First-principles data

tetragonal Zr5Si2Te in No. 140; DFT (r2SCAN); CIE L* 74; CIELAB a* 2; b* 2; CIELAB chroma 3
ScRu in Imma; DFT (r2SCAN); CIE L* 78; CIELAB a* -1; b* 1; CIELAB chroma 1
orthorhombic lanthanum iridium germanide (La3Ir4Ge4) in No. 71; DFT (r2SCAN); CIE L* 73; CIELAB a* 2; b* 1; CIELAB chroma 2
tetragonal Ni2RhPt intermetallic in No. 139; DFT (r2SCAN); CIE L* 88; CIELAB a* 1; b* 2; CIELAB chroma 2
orthorhombic thorium cobalt nickel silicide (Th2CoNiSi4) in No. 38; DFT (r2SCAN); CIE L* 77; CIELAB a* 0.00; b* 3; CIELAB chroma 3
MgPt2Zn3 in P6/mmm; DFT (r2SCAN); CIE L* 84; CIELAB a* -1; b* 6; CIELAB chroma 6
Nb6Mo5Si in Immm; DFT (r2SCAN); CIE L* 82; CIELAB a* 0.00; b* 3; CIELAB chroma 3
tetragonal ordered Zr1.5Ti0.5Rh in No. 99; DFT (r2SCAN); CIE L* 82; CIELAB a* 0.00; b* 4; CIELAB chroma 4
monoclinic La2Y3Ru2 intermetallic in No. 12; DFT (r2SCAN); CIE L* 79; CIELAB a* -1; b* 1; CIELAB chroma 1
Sc6Ru5 in Immm; DFT (r2SCAN); CIE L* 72; CIELAB a* 0.00; b* 0.00; CIELAB chroma 0.00
orthorhombic Y3Cu4Sn4 intermetallic in No. 71; DFT (r2SCAN); CIE L* 75; CIELAB a* -2; b* -1; CIELAB chroma 2
orthorhombic CaLaIrCu intermetallic in No. 38; DFT (r2SCAN); CIE L* 76; CIELAB a* -1; b* -1; CIELAB chroma 1